Calculated properties

Compound	Space group	Theory	Result
Mg5Pd6Ga	Immm	r²SCAN	mean Bader basin volume (Mg) 5.5 Å³; mean Bader basin volume (Pd) 24.1 Å³; mean Bader basin volume (Ga) 13.5 Å³
MgFe(SeO4)2	I-4m2	HSE06	computed band gap 2.5 eV